DFT results

Q: What does r2SCAN give for a Ge-on-Ga substitution neighboring a Ga-site vacancy in GaN (spin state with total moment 2 μB for defect charge 0 and 1 μB for defect charge -1)?
A: The mass-weighted structural difference ΔQ = (Σ m<sub>i</sub> ΔR_i²)^½ between charge states 0 and -1 is 1.33 amu^½ Å and the maximum displacement of any atom between the q = 0 and q = -1 geometries is 0.09 Å.

Q: What does LDA give for a parallel bilayer of GaSe-type AlS in AbbA BccB stacking (site letters run upward through the stack, cations lowercase and anions uppercase) (remark: not checked against measurements)?
A: The computed bandgap energy is 1.71 eV.

Q: What does TASK give for the V_O + 2H defect close to the orthorhombic Hf<sub>0.5</sub>Zr<sub>0.5</sub>O<sub>2</sub>(100)/amorphous Al<sub>2</sub>O<sub>3</sub> interface (within non-crystalline Al<sub>2</sub>O<sub>3</sub>, 0.7 Å from interface no. 1) (remark: one site in one model; the same calculation in HSE06 missed its lab check)?
A: The E<sub>t</sub> − E<sub>V</sub> (+2/0, o-Hf<sub>0.5</sub>Zr<sub>0.5</sub>O<sub>2</sub>) is 3.23 eV.

Task: estimate the HISS result for N on O's site next to N on O's site in monoclinic HfO2 (P21/c) (on the O site with 3 Hf neighbours at a mean 2.08 Å and the O site with 3 Hf neighbours at a mean 2.08 Å, net spin 1 μB at charge +3 and 2 μB at charge +2, in a metastable form at charge +3) (remark: it has rearranged away from the named sites; the spin is unsure; such values missed their lab check).
Answer: vertical transition energy for radiative electron capture, initial charge state +3 2.70 eV and vertical photoionization energy for electron emission from charge state +2 5.68 eV

Task: estimate the rev-vdW-DF2 result for SiH<sub>3</sub>CH<sub>3</sub> adsorbed on a PtSi(011) slab (axes b < a < c), Si-terminated and precovered with 17.7 Pt per nm² (slab cell with a surface area of 1.58 nm²) (remark: an adsorbed state may be short-lived; it may split as it lands).
Answer: internal C-H bond length of the adsorbate 1.10 Å, internal C-Si bond length of the adsorbate 1.87 Å and maximum Si-H bond length within the adsorbate 1.54 Å

Q: What does r2SCAN on HSE06 geometries give for Si on the C site neighboring Si on the C site in 4H-SiC (4H polytype, charge +1, spin 1/2, on the hexagonal site of C and the hexagonal site of C, about Cs symmetry, nucleus: C with 4 Si at 1.87 to 1.90 Å, 3.22 Å from the atom with the most spin, mean of 2 alike) (remark: in a test radical the isotropic part was over 25% off the all-electron value)?
A: The isotropic ¹³C hyperfine coupling constant is 24.9 MHz and the dipolar part of the ¹³C hyperfine interaction, (A∥ − A<sub>iso</sub>)/2 is 10.7 MHz.

Q: What does HSE06+D3(BJ)//r2SCAN+rVV10 give for a single C atom adsorbed on clean InAs(110) (remark: not checked against measurements; the adatom is metastable, as it's lower once it enters or rearranges the surface)?
A: The adatom binding energy relative to the free atom (negative = bound) is -3.476 eV.

Q: What does RPBE//r2SCAN+rVV10 give for the etch step (*C)3CH + HCl(g) → (*C)3CCl + H2(g) (HCl replacing H) on H-terminated diamond(111), one H per top-layer C atom (A<sub>cell</sub> = 0.88 nm²) (remark: r2SCAN+rVV10 missed its lab check on barriers; the saddle may be that of another motion)?
A: The energy barrier from the adsorbed reactants to the transition state is 2.74 eV, the saddle-point energy relative to the separated-reactant asymptote is 2.78 eV, the reverse activation energy relative to the adsorbed products is 1.77 eV and the overall energy barrier (largest increase from any state to a subsequent one, including desorption) is 2.78 eV.

Q: What does harmonic transition-state theory on RPBE//rev-vdW-DF2 give for the reaction Ru(PF3)* → Ru* + PF3* on Ru(0001) precovered with 5.9 CO per nm² (slab cell with a surface area of 1.02 nm²) (remark: a bond is so stretched that an adsorbate may be little more than its pieces; a ligand is bound by another atom than usual)?
A: The log10 of the forward rate constant in s⁻¹ at 200 °C is 10.1, the log10 of the forward rate constant in s⁻¹ at 300 °C is 10.5 and the log10 of the forward rate constant in s⁻¹ at 400 °C is 10.7.

Q: What does harmonic transition-state theory on r2SCAN+rVV10//rev-vdW-DF2 give for the reaction SiH3CH3* → SiH2CH3* + H* on Si-terminated TaSi2(10-12) precovered with 3.9 N(CH3)2 per nm² (1.53 nm² cell) (remark: the same calculation in rev-vdW-DF2 missed its lab check on clean surfaces' barriers; an adsorbed state may be short-lived; the surface itself rearranges; the layer rearranges into a higher form than its reference, and a lower one may exist; getting through the layer probably has a higher barrier)?
A: The log10 of the forward rate constant in s⁻¹ at 200 °C is 11.9, the log10 of the forward rate constant in s⁻¹ at 300 °C is 11.7 and the log10 of the forward rate constant in s⁻¹ at 400 °C is 11.5.

Task: estimate the harmonic transition-state theory on RPBE//rev-vdW-DF2 result for the reaction Co(EtCp)2* → Co(EtCp)* + (EtCp)* on Si-terminated CoSi2(111) precovered with 5.4 Cl per nm² (slab cell with a surface area of 1.49 nm²) (remark: the saddle has no imaginary mode on a rigid slab; any barrier to entering the layer is left out; DFT didn't follow the whole path; the saddle is mainly another motion than the bond's breaking; may be too fast, as any rise to the separated fragments isn't counted).
Answer: log10 of the reactive sticking coefficient at 300 °C, neglecting site blocking by the layer -26.0

Task: estimate the r2SCAN with half a core hole result for an O atom (neighbours Ga at 1.85 Å (which has 4 O), Ga at 1.89 Å (4 O), In at 2.45 Å (5 O)) in amorphous oxide of In and Ga in the atomic ratio 1:2 (quenched sample no. 8, free of defects, convolved with a 1 eV broadening function, energies calibrated on the observed peak of ZnO) (remark: not checked against measurements; a learned potential made the glass).
Answer: O K-edge XANES peak height (absolute cross section, peak 1 of 3) 1.01 Mb, peak absorption cross section at the oxygen K edge (2nd peak out of 3) 1.17 Mb and σ<sub>peak</sub> (O K-edge XAS, peak 3 of 3) 0.52 Mb